Computed values

r2SCAN+rVV10 run on benzotriazole adsorbed on α-quartz SiO2(0001) with 9.7 geminal silanols per nm², 0.70 intact molecules per nm² (remark: this method missed its lab check) finished: adsorption energy (negative if bound) = -0.83 eV
HSE06 run on InGaZnO4 (P2/m), F on O's site next to N on O's site, Ga and Zn ordered in rows, charge +1, spin 1/2, on the O site with 2 Ga and 2 Zn at a mean 2.03 Å and the O site with 3 In and 1 Zn at a mean 2.12 Å, about Cs symmetry, nucleus: N with 2 Ga at 1.92 Å and 1 Zn at 1.95 Å, part of the defect and with the most spin finished: principal ¹⁴N hyperfine value (smallest in size) = -8.02 MHz, principal ¹⁴N hyperfine value (middle in size) = -8.04 MHz, principal ¹⁴N hyperfine value (largest in size) = 111 MHz, core-polarization part of the isotropic ¹⁴N hyperfine coupling = -40.5 MHz
PBE0-D3(BJ)/SMD//B3LYP-D4 run on conversion of HF and Si(NH2)(OSiH3)2(NHSiH3) to SiH3(NH2) and SiF(NH2)(OSiH3)2 in an aqueous medium, un-ionized molecules at 1 M in pure water, without explicit solvation (remark: checked against only a few measurements; the continuum hydrates HF too weakly) finished: Gibbs energy of reaction at 25 °C = -66.9 kJ/mol
r2SCAN molecular dynamics run on pristine tungsten (110) surface, one impact of a neutral 25 eV Ar atom, normally incident, aimed 1.57 Å from one top-layer W atom and 1.69 Å from another, substrate temperature 0 K, depths relative to the highest substrate atom, negative above it (remark: one trajectory, not a mean) finished: distance from the projectile to its nearest atom (at 35 fs) = 1.79 Å, distance from the projectile to its nearest atom (at 61.9 fs) = 2.18 Å, distance from the projectile to its nearest atom (at 78.2 fs) = 2.79 Å, distance from the projectile to its nearest atom (at 91.7 fs) = 3.19 Å, distance from the projectile to its nearest atom (at 117.5 fs) = 4.12 Å, distance from the projectile to its nearest atom (at 130.5 fs) = 4.64 Å
rev-vdW-DF2//r2SCAN+rVV10 run on Cl/Si0.5Ge0.5(100)-(2×1) (two Cl per dimer, one on each atom), GeH4 adsorbed, simulation cell cross-section 1.22 nm² (remark: not checked against measurements; one random arrangement of the alloy) finished: molecular adsorption energy (negative if bound) = -0.13 eV
ωB97M-V//ωB97X-D3(BJ) run on gaseous RuMe2, name: dimethylruthenium (remark: a ground state's spin is unsure) finished: Ru 5s share of the extra electron's orbital in the relaxed anion = 46 %, Ru 4d share of the extra electron's orbital in the relaxed anion = 44 %, C 2p share of the extra electron's orbital in the relaxed anion = 10 %, root-mean-square radius of the extra electron's orbital in the relaxed anion = 1.8 Å
RPBE + dilute-defect thermodynamics with r2SCAN vibrations run on Al3Zr (Pm-3m), interstitial Al, in an open site, not as a dumbbell, lowest such form found (remark: not checked against measurements) finished: log10 of the equilibrium concentration per lattice site at 400 °C (stoichiometric crystal) = -23.2, log10 of the equilibrium concentration per lattice site at 400 °C (0.2 at.% excess Al) = -22.5, log10 of the equilibrium concentration per lattice site at 400 °C (0.2 at.% excess Zr) = -23.9
rev-vdW-DF2 run on elementary step MoCl4* → MoCl3* + Cl* on Si-terminated MoSi2(10-11) (hexagonal phase) (remark: this method puts whole depositions too far uphill; the surface itself rearranges) finished: reaction energy (each species adsorbed separately) = -1.05 eV
r2SCAN+rVV10 run on pristine cobalt (0001) substrate, Hf atom (bonded to 4 Cl, and to 3 Co of the surface) of intact adsorbed HfCl4, coverage = 1.19/nm2 finished: shortest bond length Hf-Cl = 2.44 Å, longest bond length Hf-Cl = 2.56 Å, shortest bond length Hf-Co (to the surface) = 2.31 Å, longest bond length Hf-Co (to the surface) = 3.14 Å, height above the adsorbate-free surface's top heavy atom = 2.1 Å
PBE0-D3(BJ)//ωB97X-D3(BJ) run on gaseous Se(SiMe3)F, name: fluoro(trimethylsilyl)selenium (remark: not checked against measurements) finished: vertical ionization energy = 8.68 eV, adiabatic ionization energy = 8.39 eV, vertical electron affinity = 0.21 eV, adiabatic electron affinity (the anion is rearranged) = 1.95 eV, anion vertical detachment energy (the anion is rearranged) = 3.61 eV
LAK on r2SCAN geometries run on amorphous In-Zn oxide (In:Zn = 2:1), O atom (bonded to 4 In; 3.89 Å from the defect) at an O vacancy (charge 0; the missing O was bonded to 3 In; nearest metals In at 1.7 Å, In at 1.8 Å, In at 2.8 Å, In at 3.3 Å and In at 3.7 Å) (remark: such values missed their lab check; a learned potential made the glass) finished: quadrupole coupling C_Q of ¹⁷O = -2.89 MHz
LC-ωPBE-D3(BJ)/SMD//B3LYP-D4 with no outer waters run on aqueous conversion of [Sn(H2PO4)(H2O)4]⁺ (roughly square pyramidal, singlet, ligand bound by 1 phosphoryl O, protonated at phosphoryl O ×2) to [Sn(H2PO4)(H2O)3]⁺ (seesaw, singlet, ligand bound by 1 phosphoryl O, protonated at phosphoryl O ×2), balanced by liquid water; ligand, in any protonation state: phosphate (remark: not checked against measurements) finished: standard Gibbs energy change at 25 °C = -10.9 kJ/mol